Calculations on orthorhombic RbAgPu2S4 (space group Cmcm, no. 63) with r²SCAN+rVV10 yield an effective electron mass in the a direction of 2.8 mₑ, a me* along c of 7.2 mₑ and a me*[010] of 8.0 mₑ.
With HSE06 hybrid DFT, we obtain for monoclinic SrInTaO5 (space group C2/c, no. 15) a computed E_gap of 4.4 eV.